wurtzite-phase AlN(0001) layer between two molybdenum (110) contacts held at the same potential, 8 cation planes thick, bcc Mo strained to fit the film, abrupt single-domain model, polarized from bottom to top, with one N moved from the film's outermost layer into the electrode at the top interface, one per 42 Å², neutral cell, planes counted from the interface that the polarization points away from | r²SCAN+rVV10 (remark: not checked against measurements) | mean Bader charge per cation in cation plane 7 2.37 e | mean Bader charge per cation in cation plane 8 1.86 e
tetragonal PbTiO3(001) thin film (space group P4mm) with platinum (001) top and bottom electrodes shorted together, 17 cation planes thick, ending in PbO, fcc Pt strained to fit the film, abrupt single-domain model, with Ca in place of all the outermost cations at its top interface, polarized toward the top interface, planes counted from the interface that the polarization points away from | r²SCAN+rVV10 (remark: not checked against measurements) | mean Bader charge per cation in cation plane 7 1.44 e | mean Bader charge per cation in cation plane 8 2.31 e | mean Bader charge per cation in cation plane 9 1.44 e | mean Bader charge per cation in cation plane 10 2.31 e | mean Bader charge per cation in cation plane 11 1.44 e | mean Bader charge per cation in cation plane 12 2.31 e
tetragonal-phase (P4mm) PbZr0.5Ti0.5O3(001) with SrO-terminated SrRuO3(001) top and bottom contacts shorted together, 17 cation planes thick, ending in (Zr,Ti)O2, ordered alloy, cubic perovskite SrRuO3 strained to fit the film, abrupt single-domain model, planes counted from the interface that the polarization points away from | r²SCAN+rVV10 (remark: not checked against measurements) | mean Bader charge per cation in cation plane 7 2.47 e | mean Bader charge per cation in cation plane 8 1.41 e | mean Bader charge per cation in cation plane 9 2.47 e | mean Bader charge per cation in cation plane 10 1.41 e | mean Bader charge per cation in cation plane 11 2.47 e | mean Bader charge per cation in cation plane 12 1.41 e
wurtzite-phase Al0.67Sc0.33N(0001) layer between two platinum (001) contacts held at the same potential, 8 cation planes thick, ordered alloy with zigzag chains of the rarer cation, fcc Pt strained to fit the film, abrupt single-domain model, planes counted from the interface that the polarization points away from | r²SCAN+rVV10 (remark: not checked against measurements; the electrode is strained by up to 5.8%) | mean Bader charge per cation in cation plane 7 2.23 e | mean Bader charge per cation in cation plane 8 2.18 e
capacitor stack at 0 V (film: wurtzite GaN (0001), both electrodes: Hf (0001)), 8 cation planes thick, hcp Hf strained to fit the film, single domain, planes counted from the interface that the polarization points away from | r²SCAN+rVV10 (remark: not checked against measurements; an interface reacted) | mean Bader charge per cation in cation plane 7 1.26 e | mean Bader charge per cation in cation plane 8 -0.62 e
a shorted capacitor of polar (Pca21) Hf0.5Zr0.5O2 (001) between Si-ended WSi2(001) electrodes, 8 cation planes thick, ordered alloy, tetragonal WSi2 strained to fit the film, abrupt single-domain model, polarization counted from cubic fluorite, polarized from bottom to top, with one O moved from the film's outermost layer into the electrode at the top interface, one per 53 Å², neutral cell, planes counted from the interface that the polarization points away from | r²SCAN+rVV10 (remark: not checked against measurements) | mean Bader charge per cation in cation plane 7 2.66 e | mean Bader charge per cation in cation plane 8 2.26 e
metal–ferroelectric–metal stack (P4mm PbTiO3 (001) film, RhAl (001) electrodes with Rh termination, short-circuited), 17 cation planes thick, ending in PbO, CsCl-type RhAl strained to fit the film, abrupt single-domain model, planes counted from the interface that the polarization points away from | r²SCAN+rVV10 (remark: not checked against measurements; the electrode is strained by up to 7.8%) | mean Bader charge per cation in cation plane 7 1.43 e | mean Bader charge per cation in cation plane 8 2.29 e | mean Bader charge per cation in cation plane 9 1.43 e | mean Bader charge per cation in cation plane 10 2.29 e | mean Bader charge per cation in cation plane 11 1.43 e | mean Bader charge per cation in cation plane 12 2.29 e
wurtzite-phase AlN(0001) layer between two iridium (001) contacts held at the same potential, 8 cation planes thick, fcc Ir strained to fit the film, abrupt single-domain model, planes counted from the interface that the polarization points away from | r²SCAN+rVV10 (remark: not checked against measurements) | mean Bader charge per cation in cation plane 7 2.39 e | mean Bader charge per cation in cation plane 8 2.32 e
(0001)-oriented wurtzite AlN between short-circuited hafnium-terminated HfN(111) electrodes, 8 cation planes thick, rock-salt HfN strained to fit the film, abrupt single-domain model, planes counted from the interface that the polarization points away from | r²SCAN+rVV10 (remark: not checked against measurements) | mean Bader charge per cation in cation plane 7 2.40 e | mean Bader charge per cation in cation plane 8 1.54 e
tetragonal-phase (P4mm) BaTiO3(001) with RuO2-terminated SrRuO3(001) top and bottom contacts shorted together, 17 cation planes thick, ending in BaO, cubic perovskite SrRuO3 strained to fit the film, abrupt single-domain model, with Ca in place of all the outermost cations at its top interface, polarized toward the top interface, planes counted from the interface that the polarization points away from | r²SCAN+rVV10 (remark: not checked against measurements) | mean Bader charge per cation in cation plane 7 1.56 e | mean Bader charge per cation in cation plane 8 2.30 e | mean Bader charge per cation in cation plane 9 1.56 e | mean Bader charge per cation in cation plane 10 2.30 e | mean Bader charge per cation in cation plane 11 1.56 e | mean Bader charge per cation in cation plane 12 2.30 e
short-circuited Ru(0001)/Pca2_1-Hf0.5Zr0.5O2(111)/Ru(0001) heterostructure, 10 cation planes thick, ordered alloy, hcp Ru strained to fit the film, abrupt single-domain model, polarization counted from cubic fluorite, planes counted from the interface that the polarization points away from | r²SCAN+rVV10 (remark: not checked against measurements) | mean Bader charge per cation in cation plane 7 2.67 e | mean Bader charge per cation in cation plane 8 2.67 e | mean Bader charge per cation in cation plane 9 2.67 e | mean Bader charge per cation in cation plane 10 2.52 e
shorted FeCAP made of (001)-oriented Pca21 Hf0.5Zr0.5O2 and (100)-oriented, oxygen-terminated RuO2 electrodes, 8 cation planes thick, ordered alloy, rutile RuO2 strained to fit the film, abrupt single-domain model, polarization counted from cubic fluorite, polarized from bottom to top, with one O moved from the film's outermost layer into the electrode at the bottom interface, one per 79 Å², neutral cell, planes counted from the interface that the polarization points away from | r²SCAN+rVV10 (remark: not checked against measurements; the film became distorted at an interface) | mean Bader charge per cation in cation plane 7 2.66 e | mean Bader charge per cation in cation plane 8 2.62 e
a shorted capacitor of wurtzite GaN (0001) between Mo-ended MoN(0001) electrodes, 8 cation planes thick, NiAs-type MoN strained to fit the film, single domain, planes counted from the interface that the polarization points away from | r²SCAN+rVV10 (remark: not checked against measurements; an interface reacted) | mean Bader charge per cation in cation plane 7 1.28 e | mean Bader charge per cation in cation plane 8 0.63 e
a shorted capacitor of polar (Pca21) ZrO2 (001) between Mo-ended MoN(0001) electrodes, 8 cation planes thick, NiAs-type MoN strained to fit the film, abrupt single-domain model, polarization counted from cubic fluorite, planes counted from the interface that the polarization points away from | r²SCAN+rVV10 (remark: not checked against measurements; the electrode is strained by up to 7.6%) | mean Bader charge per cation in cation plane 7 2.67 e | mean Bader charge per cation in cation plane 8 2.30 e
tetragonal PbZr0.5Ti0.5O3(001) thin film (space group P4mm) with aluminum (001) top and bottom electrodes shorted together, 17 cation planes thick, ending in PbO, ordered alloy, fcc Al strained to fit the film, abrupt single-domain model, planes counted from the interface that the polarization points away from | r²SCAN+rVV10 (remark: not checked against measurements; an electrode reconstructed) | mean Bader charge per cation in cation plane 7 1.40 e | mean Bader charge per cation in cation plane 8 2.46 e | mean Bader charge per cation in cation plane 9 1.40 e | mean Bader charge per cation in cation plane 10 2.46 e | mean Bader charge per cation in cation plane 11 1.40 e | mean Bader charge per cation in cation plane 12 2.46 e
a shorted capacitor of polar (Pca21) Hf0.5Zr0.5O2 (001) between Au(111) electrodes, 8 cation planes thick, ordered alloy, fcc Au strained to fit the film, abrupt single-domain model, polarization counted from cubic fluorite, planes counted from the interface that the polarization points away from | r²SCAN+rVV10 (remark: not checked against measurements; an electrode reconstructed) | mean Bader charge per cation in cation plane 7 2.67 e | mean Bader charge per cation in cation plane 8 2.55 e
TiC(001)/P4mm-BaTiO3(001)/TiC(001) capacitor under short-circuit boundary conditions, 16 cation planes thick, ending in TiO2 below and BaO above, rock-salt TiC strained to fit the film, abrupt single-domain model, polarized away from the top interface, planes counted from the interface that the polarization points away from | r²SCAN+rVV10 (remark: not checked against measurements; the electrode is strained by up to 8.2%) | mean Bader charge per cation in cation plane 7 1.56 e | mean Bader charge per cation in cation plane 8 2.28 e | mean Bader charge per cation in cation plane 9 1.56 e | mean Bader charge per cation in cation plane 10 2.28 e | mean Bader charge per cation in cation plane 11 1.56 e | mean Bader charge per cation in cation plane 12 2.28 e
tetragonal-phase (P4mm) PbTiO3(001) with RuO2-terminated SrRuO3(001) top and bottom contacts shorted together, 17 cation planes thick, ending in PbO, cubic perovskite SrRuO3 strained to fit the film, abrupt single-domain model, with Ba in place of all the outermost cations at its top interface, polarized away from the top interface, planes counted from the interface that the polarization points away from | r²SCAN+rVV10 (remark: not checked against measurements) | mean Bader charge per cation in cation plane 7 1.44 e | mean Bader charge per cation in cation plane 8 2.31 e | mean Bader charge per cation in cation plane 9 1.44 e | mean Bader charge per cation in cation plane 10 2.31 e | mean Bader charge per cation in cation plane 11 1.44 e | mean Bader charge per cation in cation plane 12 2.31 e
shorted FeCAP made of (001)-oriented Pca21 Hf0.5Zr0.5O2 and (111)-oriented, titanium-terminated TiN electrodes, 8 cation planes thick, ordered alloy, rock-salt TiN strained to fit the film, abrupt single-domain model, polarization counted from cubic fluorite, with 1 O removed for each outermost cation at its top interface, polarized away from the top interface, planes counted from the interface that the polarization points away from | r²SCAN+rVV10 (remark: not checked against measurements; the film became distorted at an interface) | mean Bader charge per cation in cation plane 7 2.54 e | mean Bader charge per cation in cation plane 8 1.97 e
shorted FeCAP made of (001)-oriented Pca21 ZrO2 and (0001)-oriented, nitrogen-terminated WN electrodes, 8 cation planes thick, NiAs-type WN strained to fit the film, abrupt single-domain model, polarization counted from cubic fluorite, planes counted from the interface that the polarization points away from | r²SCAN+rVV10 (remark: not checked against measurements; the electrode is strained by up to 6.8%; an electrode reconstructed) | mean Bader charge per cation in cation plane 7 2.68 e | mean Bader charge per cation in cation plane 8 2.60 e
MFM capacitor at 0 V (ferroelectric: Pca21 Hf0.5Zr0.5O2 (001), both electrodes: Si-terminated MoSi2 (001)), 8 cation planes thick, ordered alloy, tetragonal MoSi2 strained to fit the film, abrupt single-domain model, polarization counted from cubic fluorite, polarized from bottom to top, with one O moved from the film's outermost layer into the electrode at the bottom interface, one per 53 Å², neutral cell, planes counted from the interface that the polarization points away from | r²SCAN+rVV10 (remark: not checked against measurements) | mean Bader charge per cation in cation plane 7 2.66 e | mean Bader charge per cation in cation plane 8 2.39 e
a shorted capacitor of polar (Pca21) Hf0.5Zr0.5O2 (001) between Mo(110) electrodes, 8 cation planes thick, ordered alloy, bcc Mo strained to fit the film, abrupt single-domain model, polarization counted from cubic fluorite, planes counted from the interface that the polarization points away from | r²SCAN+rVV10 (remark: not checked against measurements) | mean Bader charge per cation in cation plane 7 2.66 e | mean Bader charge per cation in cation plane 8 2.27 e
(0001)-oriented wurtzite Al0.67Sc0.33N between short-circuited titanium-terminated TiC(111) electrodes, 8 cation planes thick, ordered alloy with zigzag chains of the rarer cation, rock-salt TiC strained to fit the film, abrupt single-domain model, planes counted from the interface that the polarization points away from | r²SCAN+rVV10 (remark: not checked against measurements; the electrode is strained by up to 7.1%) | mean Bader charge per cation in cation plane 7 2.22 e | mean Bader charge per cation in cation plane 8 1.58 e
a shorted capacitor of tetragonal (P4mm) PbTiO3 (001) between Al(001) electrodes, 17 cation planes thick, ending in TiO2, fcc Al strained to fit the film, abrupt single-domain model, planes counted from the interface that the polarization points away from | r²SCAN+rVV10 (remark: not checked against measurements) | mean Bader charge per cation in cation plane 7 2.28 e | mean Bader charge per cation in cation plane 8 1.43 e | mean Bader charge per cation in cation plane 9 2.28 e | mean Bader charge per cation in cation plane 10 1.43 e | mean Bader charge per cation in cation plane 11 2.28 e | mean Bader charge per cation in cation plane 12 1.43 e
a shorted capacitor of polar (Pca21) Hf0.5Zr0.5O2 (001) between W(110) electrodes, 8 cation planes thick, ordered alloy, bcc W strained to fit the film, abrupt single-domain model, polarization counted from cubic fluorite, polarized from bottom to top, with one O moved from the film's outermost layer into the electrode at the bottom interface, one per 79 Å², neutral cell, planes counted from the interface that the polarization points away from | r²SCAN+rVV10 (remark: not checked against measurements; the moved atom left the layer that it was put in) | mean Bader charge per cation in cation plane 7 2.66 e | mean Bader charge per cation in cation plane 8 2.28 e
short-circuited IrAl(110)/wurtzite AlN(0001)/IrAl(110) capacitor, 8 cation planes thick, CsCl-type IrAl strained to fit the film, abrupt single-domain model, planes counted from the interface that the polarization points away from | r²SCAN+rVV10 (remark: not checked against measurements; the electrode is strained by up to 5.8%) | mean Bader charge per cation in cation plane 7 2.40 e | mean Bader charge per cation in cation plane 8 2.27 e
tetragonal BaTiO3(001) thin film (space group P4mm) with rhodium (001) top and bottom electrodes shorted together, 16 cation planes thick, ending in TiO2 below and BaO above, fcc Rh strained to fit the film, abrupt single-domain model, polarized toward the top interface, planes counted from the interface that the polarization points away from | r²SCAN+rVV10 (remark: not checked against measurements) | mean Bader charge per cation in cation plane 7 2.28 e | mean Bader charge per cation in cation plane 8 1.56 e | mean Bader charge per cation in cation plane 9 2.28 e | mean Bader charge per cation in cation plane 10 1.56 e | mean Bader charge per cation in cation plane 11 2.28 e | mean Bader charge per cation in cation plane 12 1.56 e
tetragonal KNbO3(001) thin film (space group P4mm) with palladium (001) top and bottom electrodes shorted together, 16 cation planes thick, ending in NbO2 below and KO above, fcc Pd strained to fit the film, abrupt single-domain model, polarized toward the top interface, planes counted from the interface that the polarization points away from | r²SCAN+rVV10 (remark: not checked against measurements) | mean Bader charge per cation in cation plane 7 2.84 e | mean Bader charge per cation in cation plane 8 0.83 e | mean Bader charge per cation in cation plane 9 2.84 e | mean Bader charge per cation in cation plane 10 0.83 e | mean Bader charge per cation in cation plane 11 2.84 e | mean Bader charge per cation in cation plane 12 0.83 e
tetragonal BaTiO3(001) thin film (space group P4mm) with platinum (001) top and bottom electrodes shorted together, 17 cation planes thick, ending in TiO2, at -2% biaxial strain, fcc Pt strained to fit the film, abrupt single-domain model, planes counted from the interface that the polarization points away from | r²SCAN+rVV10 (remark: not checked against measurements) | mean Bader charge per cation in cation plane 7 2.28 e | mean Bader charge per cation in cation plane 8 1.56 e | mean Bader charge per cation in cation plane 9 2.28 e | mean Bader charge per cation in cation plane 10 1.56 e | mean Bader charge per cation in cation plane 11 2.28 e | mean Bader charge per cation in cation plane 12 1.56 e
(0001)-oriented wurtzite AlN between short-circuited silicon-terminated CoSi2(001) electrodes, 8 cation planes thick, fluorite-type CoSi2 strained to fit the film, abrupt single-domain model, planes counted from the interface that the polarization points away from | r²SCAN+rVV10 (remark: not checked against measurements; an electrode reconstructed) | mean Bader charge per cation in cation plane 7 2.40 e | mean Bader charge per cation in cation plane 8 2.30 e
wurtzite-phase Al0.67Sc0.33N(0001) layer between two aluminum (111) contacts held at the same potential, 8 cation planes thick, ordered alloy with zigzag chains of the rarer cation, fcc Al strained to fit the film, abrupt single-domain model, with 1/3 N removed and 1/3 O added for each outermost cation at its top interface, polarized toward the top interface, planes counted from the interface that the polarization points away from | r²SCAN+rVV10 (remark: not checked against measurements; an electrode reconstructed) | mean Bader charge per cation in cation plane 7 2.23 e | mean Bader charge per cation in cation plane 8 1.91 e
a shorted capacitor of tetragonal (P4mm) BaTiO3 (001) between Ir(001) electrodes, 16 cation planes thick, ending in TiO2 below and BaO above, fcc Ir strained to fit the film, abrupt single-domain model, polarized toward the top interface, planes counted from the interface that the polarization points away from | r²SCAN+rVV10 (remark: not checked against measurements) | mean Bader charge per cation in cation plane 7 2.28 e | mean Bader charge per cation in cation plane 8 1.56 e | mean Bader charge per cation in cation plane 9 2.28 e | mean Bader charge per cation in cation plane 10 1.56 e | mean Bader charge per cation in cation plane 11 2.28 e | mean Bader charge per cation in cation plane 12 1.56 e